Simulation summary

La2SeF4 in R-3m, No. 166 was studied in r2SCAN+rVV10, where its cell volume per atom equals 17 Å^3/atom.

ThVB4 in Cmmm was studied in PBE, where its highest magnetic moment on any atom equals 0.17 μ_B, its saturation magnetisation μ_0M_s equals 0.00 T, its Fermi-level spin polarization magnitude equals 0.0 % and its energy of the lowest non-ferromagnetic order relative to the ferromagnetic state equals 0.0 meV per magnetic atom.

Within r2SCAN+rVV10, the silver technetium iodide Ag2TcI6 in R-3, No. 148 is found to have a theoretical density of 6.09 g/cm³, an E_hull (compound itself excluded from the hull) of 7 meV/atom and a cohesive energy Ec of 2.64 eV/atom.

Ge2O3 in R-3, No. 148 was studied in r²SCAN, where its cell volume per atom equals 14 Å^3/atom.

CaEuTe2 in Pnma was studied in PBE, where its highest magnetic moment on any atom equals 6.86 μ_B, its saturation magnetisation μ_0M_s equals 0.60 T, its Fermi-level spin polarization magnitude equals 100 % and its energy of the lowest non-ferromagnetic order relative to the ferromagnetic state equals 3 meV per magnetic atom.

Within r2SCAN+rVV10, Cs2NaCo(CN)6 in Fm-3m, No. 225 is found to have a bulk modulus K of 28 GPa.

Within r²SCAN, Zr2OsPt in Cmcm (no spin) is found to have a formation energy per atom of -0.8 eV/atom.

Within PBE, MgOsB in Fddd is found to have a cell volume per atom of 13 Å^3/atom.

Within r2SCAN+U, the potassium molybdenum fluoride KMo2F6 in I-4m2, No. 119 is found to have a highest magnetic moment on any atom of 2.28 μ_B, a saturation magnetisation μ_0M_s of 0.00 T and an energy of the lowest non-ferromagnetic order relative to the ferromagnetic state of -44.7 meV per magnetic atom.

orthorhombic inverse perovskite Sr3SiO was studied in r²SCAN, where its net magnetic moment μ equals 0.0 μ_B/atom.

the barium cobalt indium oxide Ba2CoInO5 in Imma, No. 74 (double counting: following, kelvin: 600) was studied in PBEsol+DMFT at 600 K with no U on the anions, where its magnetic-ion PDOS normalized to the total DOS at the poorer DMFT gap edge (0 when the gap is absent or determined by a wide band) equals 71 %.

Within PBE, Li5Ge2 in R-3m is found to have a formation energy per atom of -0.4 eV/atom.

KSbO2 in C2/c, No. 15 was studied in PBE, where its formation energy per atom equals -1.5 eV/atom.

the Li-Ca-Pt-Sn compound LiCaPtSn in F-43m, No. 216 was studied in the learned potential PET-MAD, at its own relaxed structure and not DFT's, where its equilibrium volume predicted by a machine-learned interatomic potential equals 19.24 Å^3/atom, its E_form (relaxed and evaluated with an ML potential) equals -0.771 eV/atom and its ML-predicted energy above hull at the ML-relaxed geometry equals 55 meV/atom.

Within r2SCAN+rVV10, the zinc manganese gallium selenide ZnMnGa4Se8 in P-4, No. 81 is found to have a formation energy per atom of -0.8 eV/atom.

the lithium nickel hydride LiNiH3 in Pm-3m, No. 221 was studied in PBEsol, harmonic, where its lowest zone-centre optic phonon wavenumber calculated with PBEsol (negative when imaginary) equals 235 1/cm, its highest zone-centre vibrational frequency in PBEsol neglecting LO–TO splitting equals 1769 1/cm, its minimum phonon wavenumber over wave vectors that double the unit cell (DFT-PBEsol, negative when imaginary) equals 130 1/cm, its largest imaginary phonon frequency from PBEsol (shown as negative, 0 if none) equals 0 1/cm, its PBEsol highest phonon frequency ω_max equals 1863 1/cm and its mean vibrational frequency calculated with the PBEsol functional equals 676 1/cm.

the tantalum tungsten germanide TaW4Ge4 in I4/m, No. 87 was studied in r²SCAN, where its net magnetic moment μ equals 0.0 μ_B/atom.

GdGaO3 in Pnma was studied in r²SCAN, where its G equals 91 GPa and its E equals 235 GPa.

VMo2O6 in P42/mnm was studied in r²SCAN, where its cell volume per atom equals 11 Å^3/atom.

NaFeCl4 in P212121 was studied in r2SCAN+U+rVV10, where its theoretical density equals 2.44 g/cm³ and its E_hull (compound itself excluded from the hull) equals 12 meV/atom.

Within r2SCAN+U, the potassium vanadium oxide KV3O6 in P1, No. 1 (remark: the magnetic order is undecided) is found to have a net magnetic moment μ of 0.4 μ_B/atom.

Within PBE, the molybdenum arsenide Mo5As4 in I4/m, No. 87 is found to have a bulk modulus K of 152 GPa.

NaNO in P-1, No. 2 was studied in r2SCANh, where its calculated bandgap equals 3.6 eV.

the Eu-Pd-In compound EuPdIn4 in Cmcm, No. 63 was studied in r²SCAN, where its net magnetic moment μ equals 0.0 μ_B/atom.